TiW2Al5 (P4/mmm) | HSE06 hybrid DFT | calculated electronic band gap: 0.00 eV
Hf2TiVO8 (Pmmm) | HSE06 hybrid DFT | largest atomic spin magnetic moment: 0.984 μ_B